Calculated properties

compound; system; theory; remark; result
InAlP2 in space group P-4m2 doped to 6.8×10²⁰ cm⁻³ with Se on the P sublattice (3.12% of sites); chemically ordered alloy, periodic neutral impurities, r2SCAN lattice of the undoped host, spin-orbit coupling neglected; LAK on r2SCAN geometries; not checked against measurements; impurity potential seen by electrons 0.14 eV from E_C at a crystal momentum transfer of 1.11 Å⁻¹ (rms matrix element × V_cell) 74 eV Å³
GaN (P63mc) with As on 1.39% of the N sites (6.1×10²⁰ cm⁻³); periodic array of neutral dopants, at the undoped r2SCAN lattice, no spin-orbit coupling; r2SCAN meta-GGA; not checked against measurements; impurity potential seen by electrons 0.65 eV from E_C at a crystal momentum transfer of 0.40 Å⁻¹ (rms matrix element × V_cell) 28 eV Å³
zinc-blende SiC (3C, F-43m) with 6.25% O substitution on the Si sublattice (3.0×10²¹ dopants/cm³); neutral dopant superlattice, r2SCAN cell parameters of the undoped host, mm2 (C_2v) symmetry at the dopant, SOC excluded; LAK on r2SCAN geometries; not checked against measurements; impurity potential seen by electrons 0.00 eV from E_C at a crystal momentum transfer of 1.44 Å⁻¹ (rms matrix element × V_cell) 29 eV Å³
β-Ga2O3 (C2/m) with Ta on 4.17% of the Ga sites (1.6×10²¹ cm⁻³); periodic array of neutral dopants, site beside 6 O, at the undoped r2SCAN lattice, site symmetry m, no spin-orbit coupling; LAK on r2SCAN geometries; not checked against measurements; impurity potential seen by electrons 1.21 eV from E_C at a crystal momentum transfer of 0.67 Å⁻¹ (rms matrix element × V_cell) 19 eV Å³
ZnSe (F-43m) with Br on 6.25% of the Se sites (1.4×10²¹ cm⁻³); periodic array of neutral dopants, at the undoped r2SCAN lattice, no spin-orbit coupling; TASK on r2SCAN geometries; not checked against measurements; impurity potential seen by electrons 1.25 eV from E_C at a crystal momentum transfer of 1.11 Å⁻¹ (rms matrix element × V_cell) 20 eV Å³
Se-doped 2H-WS2 (P63/mmc) with 2.08% of S sites substituted (7.7×10²⁰ cm⁻³); layered bulk, neutral dopants in a periodic supercell, undoped r2SCAN+rVV10 lattice parameters, without SOC; LAK on r2SCAN+rVV10 geometries; not checked against measurements; impurity potential seen by electrons 0.00 eV from E_C at a crystal momentum transfer of 0.66 Å⁻¹ (rms matrix element × V_cell) 6 eV Å³
cubic SrTiO3 (Pm-3m) with Sb on 6.25% of the Ti sites (1.0×10²¹ cm⁻³); periodic array of neutral dopants, at the undoped r2SCAN lattice, no spin-orbit coupling; TASK on r2SCAN geometries; "not checked against measurements; forms that distort the whole host were lower"; impurity potential seen by electrons 0.09 eV from E_C at a crystal momentum transfer of 0.80 Å⁻¹ (rms matrix element × V_cell) 43 eV Å³
3C-SiC (F-43m) at a substitutional O doping level of 7.6×10²⁰/cm³ (1.56% of Si sites); neutral dopant superlattice, r2SCAN cell parameters of the undoped host, mm2 (C_2v) symmetry at the dopant, SOC excluded; LAK on r2SCAN geometries; not checked against measurements; impurity potential seen by electrons 0.00 eV from E_C at a crystal momentum transfer of 1.44 Å⁻¹ (rms matrix element × V_cell) 26 eV Å³
heavily Te-doped Si3Ge (P-4m2) with 3.12% substitution on the Ge sublattice (3.8×10²⁰ cm⁻³); chemically ordered alloy, periodic neutral impurities, r2SCAN lattice of the undoped host, spin-orbit coupling neglected; r2SCAN meta-GGA; not checked against measurements; impurity potential seen by electrons 0.21 eV from E_C at a crystal momentum transfer of 0.57 Å⁻¹ (rms matrix element × V_cell) 46 eV Å³
4H-SiC (space group P6₃mc) with 0.781% of the Si atoms replaced by N (3.8×10²⁰ cm⁻³); neutral dopant in a periodic supercell, quasi-cubic site with 4 C neighbors, undoped r2SCAN lattice parameters, C_s site symmetry, without SOC; r2SCAN meta-GGA; "not checked against measurements; another form is close in energy, and other methods may prefer it"; impurity potential seen by electrons 0.00 eV from E_C at a crystal momentum transfer of 1.18 Å⁻¹ (rms matrix element × V_cell) 51 eV Å³
InGaZnO4 (R3m) with Ta on 11.1% of the Zn sites (1.4×10²¹ cm⁻³); crystal with Ga and Zn in separate layers, periodic array of neutral dopants, at the undoped r2SCAN lattice, site symmetry m, no spin-orbit coupling; LAK on r2SCAN geometries; "not checked against measurements; another form is close in energy, and other methods may prefer it"; impurity potential seen by electrons 1.51 eV from E_C at a crystal momentum transfer of 0.73 Å⁻¹ (rms matrix element × V_cell) 20 eV Å³
wurtzite CdS (P6₃mc) in which 1.39% of the Cd sites hold Ga, a dopant density of 2.8×10²⁰ cm⁻³; periodically repeated neutral impurity, at the pure host's r2SCAN+rVV10 lattice constants, SOC not included; r2SCAN meta-GGA; not checked against measurements; impurity potential seen by electrons 0.46 eV from E_C at a crystal momentum transfer of 0.31 Å⁻¹ (rms matrix element × V_cell) 190 eV Å³
AlAs (F-43m) at a substitutional S doping level of 3.4×10²⁰ cm⁻³ (As-site dopant fraction x = 1.56%); neutral dopants on a regular lattice, r2SCAN cell of the dopant-free crystal, SOC off; TASK on r2SCAN geometries; not checked against measurements; impurity potential seen by electrons 0.00 eV from E_C at a crystal momentum transfer of 1.11 Å⁻¹ (rms matrix element × V_cell) 49 eV Å³
MgZnO2:Nb (space group Pmc2₁) with Nb substituting 6.25% of Mg, [Nb_Mg] = 1.3×10²¹ cm⁻³; chemically ordered alloy, periodic neutral impurities, r2SCAN lattice of the undoped host, spin-orbit coupling neglected; r2SCAN meta-GGA; not checked against measurements; impurity potential seen by electrons 1.26 eV from E_C at a crystal momentum transfer of 0.74 Å⁻¹ (rms matrix element × V_cell) 48 eV Å³
InAlP2 in space group P-4m2 doped to 1.4×10²¹ cm⁻³ with Te on the P sublattice (6.25% of sites); chemically ordered alloy, periodic neutral impurities, r2SCAN lattice of the undoped host, spin-orbit coupling neglected; r2SCAN meta-GGA; not checked against measurements; impurity potential seen by electrons 0.14 eV from E_C at a crystal momentum transfer of 1.11 Å⁻¹ (rms matrix element × V_cell) 92 eV Å³
InP (F-43m) at a substitutional Y doping level of 6.1×10²⁰ cm⁻³ (In-site dopant fraction x = 3.12%); periodically repeated neutral impurity, at the pure host's r2SCAN+rVV10 lattice constants, SOC not included; TASK on r2SCAN geometries; not checked against measurements; impurity potential seen by electrons 0.90 eV from E_C at a crystal momentum transfer of 0.93 Å⁻¹ (rms matrix element × V_cell) 92 eV Å³
SrTiO3 in the cubic Pm-3m structure with 3.7% of the Ti atoms replaced by Si (6.2×10²⁰ cm⁻³); neutral dopants on a regular lattice, r2SCAN cell of the dopant-free crystal, SOC off; TASK on r2SCAN geometries; not checked against measurements; impurity potential seen by electrons 0.04 eV from E_C at a crystal momentum transfer of 0.54 Å⁻¹ (rms matrix element × V_cell) 33 eV Å³
SiGe (F-43m) at a substitutional O doping level of 3.7×10²⁰ cm⁻³ (Si-site dopant fraction x = 1.56%); neutral dopants periodically arranged in the ordered alloy, cell fixed to the undoped r2SCAN one, site point group 3m, spin-orbit interaction omitted; r2SCAN meta-GGA; "not checked against measurements; another form is close in energy, and other methods may prefer it"; impurity potential seen by electrons 0.04 eV from E_C at a crystal momentum transfer of 0.57 Å⁻¹ (rms matrix element × V_cell) 55 eV Å³
InAlP2 in space group P-4m2 doped to 3.4×10²⁰ cm⁻³ with Se on the P sublattice (1.56% of sites); chemically ordered alloy, periodic neutral impurities, r2SCAN lattice of the undoped host, spin-orbit coupling neglected; TASK on r2SCAN geometries; not checked against measurements; impurity potential seen by electrons 0.14 eV from E_C at a crystal momentum transfer of 1.11 Å⁻¹ (rms matrix element × V_cell) 120 eV Å³
MgZnO2:Al (space group Pmc2₁) with Al substituting 6.25% of Mg, [Al_Mg] = 1.3×10²¹ cm⁻³; chemically ordered alloy, periodic neutral impurities, r2SCAN lattice of the undoped host, spin-orbit coupling neglected; LAK on r2SCAN geometries; not checked against measurements; impurity potential seen by electrons 1.26 eV from E_C at a crystal momentum transfer of 0.74 Å⁻¹ (rms matrix element × V_cell) 26 eV Å³
antimony-doped In2O3 (Ia-3) containing 4.8×10²⁰ cm⁻³ of substitutional Sb_In (1.56% of that sublattice); periodically repeated neutral dopants, site with 6 O neighbors, r2SCAN lattice constants of the pristine host, no SOC; r2SCAN meta-GGA; not checked against measurements; impurity potential seen by electrons 0.99 eV from E_C at a crystal momentum transfer of 0.54 Å⁻¹ (rms matrix element × V_cell) 160 eV Å³
InP (F-43m) with B on 1.56% of the In sites (3.1×10²⁰ cm⁻³); periodic array of neutral dopants, at the undoped r2SCAN+rVV10 lattice, no spin-orbit coupling; r2SCAN meta-GGA; not checked against measurements; impurity potential seen by electrons 0.88 eV from E_C at a crystal momentum transfer of 0.93 Å⁻¹ (rms matrix element × V_cell) 220 eV Å³
I-substituted 2H-MoSe2 (P63/mmc, 6.25% of the Se sublattice, 2.0×10²¹ dopants/cm³); layered bulk, neutral dopants in a periodic supercell, undoped r2SCAN+rVV10 lattice parameters, without SOC; r2SCAN on r2SCAN+rVV10 geometries; not checked against measurements; impurity potential seen by electrons 0.03 eV from E_C at a crystal momentum transfer of 1.10 Å⁻¹ (rms matrix element × V_cell) 46 eV Å³
heavily C-doped Si3Ge (P-4m2) with 0.521% substitution on the Si sublattice (1.9×10²⁰ cm⁻³); ordered alloy, periodic neutral dopants, site beside 4 Si, r2SCAN lattice of the undoped material, site symmetry -42m, SOC not included; LAK on r2SCAN geometries; "not checked against measurements; another form is close in energy, and other methods may prefer it"; impurity potential seen by electrons 0.20 eV from E_C at a crystal momentum transfer of 0.40 Å⁻¹ (rms matrix element × V_cell) 28 eV Å³